Q: What does r2SCAN meta-GGA give for MgHf$_{5}$Ir$_{6}$ in Immm, orthorhombic?
A: The atomic volume is 17.0 Å^3/atom.

Task: estimate the r2SCAN meta-GGA result for TiPdSi in Pnma, orthorhombic.
Answer: atomic volume 14.7 Å^3/atom

Task: estimate the TM result for Ag2In2SSe3 in C2 (remark: doubtful: this method may have relaxed the cell to another structure than the given one).
Answer: atomic volume 25.8 Å^3/atom

Q: What does DFT (PBEsol) give for Co2Pd2Ni in R3m?
A: The atomic volume is 12.3 Å^3/atom.

Q: What does r2SCAN meta-GGA give for CuPd$_{5}$Au$_{6}$In$_{4}$ in Fmmm, orthorhombic?
A: The atomic volume is 17.0 Å^3/atom.

Task: estimate the HISS result for CaYPS in R3m, rhombohedral.
Answer: atomic volume 23.3 Å^3/atom

Q: What does HSE06 hybrid DFT give for BaIrAl$_{2}$In$_{2}$ in Pmc2$_{1}$, orthorhombic?
A: The atomic volume is 23.4 Å^3/atom.

Q: What does HSE06 hybrid DFT give for HgSb2SeSCl2 in Cm (remark: doubtful: it relaxed to a cell whose proportions differ from the given one's by over 8%)?
A: The atomic volume is 31.1 Å^3/atom.

Q: What does SevenNet-0 (machine-learned potential) give for Pd3InSn in C2/m?
A: The atomic volume is 17.8 Å^3/atom.

Task: estimate the r2SCAN meta-GGA result for AgCuF$_{6}$ in R$\bar{3}$, rhombohedral.
Answer: atomic volume 12.5 Å^3/atom

Task: estimate the optPBE-vdW result for CdIn4Sb4Se in Cm.
Answer: atomic volume 35.8 Å^3/atom

Q: What does r2SCAN meta-GGA give for V$_{3}$Ni$_{2}$ in I4/mmm, tetragonal?
A: The atomic volume is 12.0 Å^3/atom.

Task: estimate the r2SCAN meta-GGA result for Cd$_{2}$Zn$_{2}$S$_{3}$Se in P3m1, trigonal.
Answer: atomic volume 23.2 Å^3/atom

Q: What does r2SCAN meta-GGA give for Cd$_{2}$HgMgTe$_{4}$ in P1, triclinic?
A: The atomic volume is 34.9 Å^3/atom.

Task: estimate the DFT (PBEsol) result for Zr$_{2}$CoNi$_{2}$PdGe$_{3}$ in Amm2, orthorhombic.
Answer: atomic volume 14.5 Å^3/atom

Task: estimate the r2SCAN meta-GGA result for Pd$_{5}$Ag in Cmmm, orthorhombic.
Answer: atomic volume 15.3 Å^3/atom